Computed values

Formula & Symmetry & Case & Method & Remark & Defect formation enthalpy ΔH$_f$ [eV] \\
\hline
CaLa3Se4 & Pm-3m & neutral Se vacancy (next to 6 La), 32-atom cell, from the pure elements & r²SCAN & - & 5.03 \\
AgSbO3 & C2/m & neutral Ag-on-Sb antisite, 30-atom cell, from the pure elements & SCAN+rVV10 & doubtful: it includes the strain energy of another functional's geometry & 6.25 \\
Nb10Si7 & P-31m & neutral Si vacancy (6-fold site), 34-atom cell, Nb-rich & r²SCAN & - & -0.13 \\
Ga$_4$N$_3$P & #121 & neutral N vacancy (V$_{\mathrm{N}}$) (site 2 of 2), 32-atom supercell, referenced to the pure elements & r²SCAN & - & 2.46 \\
Ta$_5$BGe$_3$ & #193 & neutral Ta vacancy (V$_{\mathrm{Ta}}$) (8-fold site), 36-atom supercell, referenced to the pure elements & SOGGA & doubtful: it includes the strain energy of another functional's geometry & 1.25 \\
HfTi$_5$Ga$_6$ & #71 & neutral Ga vacancy (V$_{\mathrm{Ga}}$) (next to 4 Ga, 2 Hf and 6 Ti), 36-atom supercell, referenced to the pure elements & GGA-PBEsol & - & 2.40 \\
Ga3Al5P7As & R3m & neutral Ga vacancy (site 2 of 3), 48-atom cell, from the pure elements & r²SCAN & - & 5.10 \\
Hf$_5$Ti$_2$C$_7$ & #2 & neutral Hf vacancy (V$_{\mathrm{Hf}}$) (site 3 of 3), 42-atom supercell, referenced to the pure elements & r²SCAN & - & 9.33 \\
Au$_3$In$_4$Sb$_2$ & #156 & neutral In self-interstitial (In$_{\mathrm{i}}$), 36-atom supercell, referenced to the pure elements & GGA-PBEsol & doubtful: the cell, or its vacuum, may be too small for this result & 1.42 \\
Cu$_6$SnO$_8$ & #225 & neutral Sn on the Cu site (Sn$_{\mathrm{Cu}}$), 30-atom supercell, referenced to the pure elements & HSE & doubtful: it includes the strain energy of another functional's geometry & -0.64 \\
SrAg$_2$BiF$_8$ & #2 & neutral Bi on the Ag site (Bi$_{\mathrm{Ag}}$), 36-atom supercell, referenced to the pure elements & HSE & doubtful: it includes the strain energy of another functional's geometry & -6.47 \\
Ba3Nb2S7 & I4/mmm & neutral S vacancy (site 1 of 3), 24-atom cell, from the pure elements & r²SCAN & - & 2.82 \\